Crystal, Symmetry, System, Method, Remark, Result
"H⁻ formation from gaseous SnHI by electron-induced ion-pair dissociation, leaving SnI⁺", -, -, PBE0-D3(BJ)//ωB97X-D3(BJ), not checked against measurements, thermochemical threshold energy at 0 K 8.82 eV
"AlN, layered hexagonal, buckling suppressed by constraint, Sc dopant on 27.1% of cation sites", -, "epitaxially strained to the (0001) plane of the wurtzite phase at +1% biaxial strain, single Al₃₅Sc₁₃N₄₈ SQS", DFT-PBEsol, not checked against measurements, lattice constant a 3.267 Å; lattice constant c 4.408 Å
bare Ru(0001), -, "(cyclopentadienyl)tris(dimethylamido)hafnium adsorbed on a full inhibitor layer of CF3COOH (bound by CF3COOH → C2O2F3* + ½ H2; 6.3 per nm²), less one molecule per cell,, 1.57 nm² cell", r2SCAN+rVV10, "not checked against measurements; the adsorbed precursor is ionized, so this holds only at about one per cell", molecular adsorption energy (negative if bound) -0.93 eV
tungsten monocarbide, P6̄m2, "free-standing [0001] NW (diameter 0.61 nm), periodic W₄C₄ cell of 8 atoms, current parallel to the wire, at 300 K", PBEsol + non-self-consistent spin-orbit coupling on rescaled r2SCAN geometries, "not checked against measurements; partly reconstructed from the ideal cut; functionals differ widely on its moments; run without spin, though it may be magnetic", ballistic conductance (Fermi level shifted by -0.2 eV) 3.04 G₀; ballistic conductance (Fermi level shifted by -0.1 eV) 3.20 G₀; ballistic conductance (Fermi level shifted by +0.1 eV) 4.44 G₀; ballistic conductance (Fermi level shifted by +0.2 eV) 5.58 G₀
"methylated amorphous SiO2 (a model of SiOCH), with 2.8 Si-CH3 and 1.4 OH per nm²", -, "Si2Cl6 adsorbed on a full inhibitor layer of (dimethylamino)trimethylsilane (bound by SiMe3(NMe2) + H* → SiC3H9* + C2H7N; 0.7 per nm²), 1.45 nm² cell, gas at 10 Pa", transition-state theory on optB88-vdW//r2SCAN+rVV10, not checked against measurements; one patch of a glass that a learned potential made; the slab may have a lower form; with estimated vibrations, "log10 of the equilibrium fractional coverage by the intact molecule, ignoring reactions (400 °C) -8.5"
"hydroxylated monoclinic HfO₂(1̄11) surface (2.3 terminal OH/nm², 2.3 bridging OH/nm²)", -, "Hf atom (in HfI2; bonded to 2 I, and to 3 O of the surface) of the adsorbed product of the step O-H* + O-HfI3* → (O)2HfI2* + HI (earlier: HfI4 binds at O-H and loses I as HI), coverage = 0.76/nm2", HSE06 ΔSCF on r2SCAN+rVV10 geometries, not checked against measurements; the product may have lower forms; less sure for a transition metal in a compound, core-level Hf 4f7/2 binding-energy shift (relative to Hf bonded to 4 I in gaseous HfI4) -2.27 eV
gas-phase reaction Pt(CH3)3Cp → Pt(CH3)Cp + C2H6, -, -, RPBE//PBE0-D3(BJ), not checked against measurements; a ground state's spin is unsure, reaction enthalpy at 298 K 34.0 kJ/mol
amorphous InGaZnO4 (cooled at 3 K/ps), -, "O atom (bonded to 2 In, 1 Ga and 1 Zn at 1.88 to 2.22 Å), defect-free, quenched sample 2", LAK on r2SCAN geometries, such values missed their lab check; a learned potential made the glass, quadrupole coupling C_Q of ¹⁷O 2.56 MHz